Crystal & Symmetry & Case & Method & Remark & Result \\
\hline
lead cadmium zinc selenide PbCd$_2$ZnSe$_4$ & Cm & (010)-oriented surface, 8.5 Å film & HSE06 & - & ionisation energy 5.7 eV \\
GaBPSb & Cm & Si substituting for P (next to 1 B), 1 in 6 & HSE06 & doubtful: it includes the strain energy of another functional's geometry & ΔE$_{sub}$ 1.3 eV \\
silver cadmium aluminum oxide AgCd$_2$AlO$_4$ & I$\bar{4}$2m & - & PBEsol & - & density of electronic states g(E) within roughly 0.4 eV on either side of the Fermi level 0.232 states/eV per atom \\
gallium vanadium oxide GaVO$_4$ & Cmcm & (110)-oriented surface, 13.8 Å film & r2SCAN & - & conduction band minimum below the vacuum level 3.9 eV \\
Rh-Pd compound Rh$_2$Pd & I4/mmm & (100)-oriented surface, 5.4 Å film & SOGGA & - & density of electronic states g(E) within roughly 0.2 eV on either side of the Fermi level 2.152 states/eV per atom \\
Co-Mn-Al-Ga compound Co$_4$MnAlGa$_2$ & P4/mmm & - & PBEsol+DMFT & - & long-time d-shell moment in the paramagnet (maximum over sites) 3.377 μB; largest instantaneous d-shell magnetic moment 3.570 μB \\
Ru-Pt-Au compound RuPt$_2$Au & R$\bar{3}$m & (11$\bar{2}$0)-oriented surface, 5.5 Å film & SOGGA & - & work function Φ 5.1 eV \\
Sc4PtNi2Au & R-3m & (11-20) surface, 11.4 Å film & r2SCAN & - & density of electronic states g(E) within roughly 0.2 eV on either side of the Fermi level 0.685 states/eV per atom \\
thortveitite-type In2Ge2O7 & C2/m & Cu substituting for Ge, 1 in 6 & MS-B86bl & - & total spin magnetic moment of the cell 1 μB; largest atomic spin magnetic moment 0.344 μB \\
zirconium titanium vanadium nitride ZrTiV$_2$N$_4$ & R3m & Ni-on-vanadium substitution ($\mathrm{Ni_{V}}$) (site 1 of 4), 25% Ni & HISS & doubtful: the cells may be in different spin or electronic states, so their differences needn't come from the stated change & total spin magnetic moment of the cell 6.5 μB \\
W3VS5Se3 & P3m1 & neutral Se vacancy (site 3 of 3), 36-atom cell, from the pure elements & r2SCAN & doubtful: it includes the strain energy of another functional's geometry & formation energy 2.5 eV \\
CaRh$_2$GeP & I4mm & - & r2SCAN+D3(BJ) & - & cell volume per atom 16 Å^3/atom \\
CaMg4La5 & P4/mmm & (110) surface, 8.3 Å film & PBEsol & - & work function Φ 3.2 eV \\
Bi3NbO7 & C2221 & neutral O vacancy (site 3 of 5), 44-atom cell & PBEsol & - & calculated maximum bandgap in the neighbourhood of the Fermi energy 0.882 eV; calculated ε(lowest unoccupied) − ε(highest occupied) 0.568 eV \\
Sc-Hf-Co compound ScHfCo$_2$ & P4/mmm & - & MS1 & - & density of electronic states g(E) within roughly 0.2 eV on either side of the Fermi level 0.396 states/eV per atom; average electron speed at the Fermi level 5.708 10⁵ m/s; spin polarisation near the Fermi level 45.19 %; largest atomic spin magnetic moment 1.219 μB \\
palladium selenide Pd$_2$Se$_3$ & Cmcm & 2D sheet, 2 layers & GW (G0W0@r2SCAN) & - & calculated VBM–CBM gap 1.0 eV \\